{"compound": "cubic Sc2O3", "space_group": "Ia-3, No. 206", "system": "interstitial Au, in the lowest-energy configuration along its migration path", "method": "r²SCAN", "remark": "a rival form or path lies close; not checked against measurements", "relaxation volume in charge state +1 with the Fermi level at the valence band maximum [Å³]": 14.7, "V_rel (q = +1, E_F = CBM) [Å³]": 16.1}
{"compound": "gas-phase dissociative ionization e⁻ + ZnH(OSiMe3) → ZnH + OSiMe3⁺ (rearranged) + 2 e⁻", "method": "CCSD(T)//ωB97X-D3(BJ)", "remark": "not checked against measurements", "thermochemical onset at 0 K [eV]": 10.88}
{"compound": "amorphous In-Ga-Zn oxide (In:Ga:Zn = 5:1:3)", "system": "In atom (bonded to 6 O; 3.72 Å from the defect) at an O vacancy (charge +2; the missing O was bonded to 3 In and 1 Zn; nearest metals Zn at 2.1 Å, In at 2.5 Å, In at 2.6 Å, In at 2.8 Å and Zn at 3.1 Å)", "method": "r²SCAN", "remark": "such values missed their lab check, which had only other elements; a learned potential made the glass; includes a lasting rearrangement of the glass", "indium-115 quadrupolar coupling C_Q [MHz]": -242, "asymmetry parameter of the nuclear quadrupole interaction": 0.18}
{"compound": "amorphous SiO2 with 4.1 OH per nm²", "system": "band of the symmetric Si-O stretch of O bonded to two Si (mixed with the rock of CH3 bonded to Si; motion of the slab's own bonds; 2 modes per cell) at the reacting site after the step O-H* + O-SiMe2(NMe2)* → (O)2SiMe2* + HNMe2 (earlier: SiMe2(NMe2)2 binds at O-H and loses NMe2 as HNMe2), 1.5 nm² cell", "method": "r2SCAN+rVV10", "remark": "not checked against measurements; one small patch, and a learned potential made the glass; the product may have lower forms; less sure, as it couples to atoms that were held", "integrated IR absorption intensity per cell, polarised along the surface normal [km/mol]": 8.2}
{"compound": "diamond cubic Si", "space_group": "Fd-3m, No. 227", "system": "Pt at a substitutional site adjacent to interstitial Li, charge 0, spin 1/2, about C1 symmetry, nucleus: Si with 1 Pt at 2.35 Å, 3 Si at 2.35 to 2.39 Å and 1 Li at 2.66 Å, 2.35 Å from the atom with the most spin", "method": "r2SCAN on HSE06 geometries", "remark": "the ground state is unsure", "atomic spin population (Voronoi partitioning) [electrons]": 0.134}
{"compound": "amorphous InGaZnO4 surface with 6.9 OH groups per nm²", "system": "band of the bend of OH bonded to Ga and In (the lower in wavenumber of 2 such; one mode per cell) at the reacting site after the step O-H* + HfCl4 → O-HfCl3* + HCl, 1.2 nm² surface cell", "method": "rev-vdW-DF2", "remark": "not checked against measurements; one small patch, and a learned potential made the glass; the product may have lower forms", "integrated IR absorption intensity per cell, polarised along the surface normal [km/mol]": 0.0}
{"compound": "β-Si3N4(0001) surface with 6.0 F atoms and 6.0 NH groups per nm²", "system": "etch step (*N)2SiF2 + H(g) → (*N)SiF2• + *NH (H• breaking the Si-N back bond, from the N side; once the site has reacted with 1 HF; the site also has a dative bond to *NH2), cell area 1.50 nm²", "method": "r2SCAN+rVV10", "ΔZPE for reactant adsorption [eV]": 0.02, "change in zero-point energy from the separated reactants to the product [eV]": 0.28}
{"compound": "wurtzite AlN with Hf on 6.25% of the cation sites and compensating vacancies on 2.08% of the cation sites", "system": "(0001) film at -3% biaxial strain, one quasi-random Al44Hf3N48 cell, lowest unconstrained path found for polarization reversal in 48 formula units", "method": "HSE06 on r2SCAN+rVV10 geometries", "remark": "not checked against measurements", "polarization reversal barrier [meV per formula unit]": 79.9}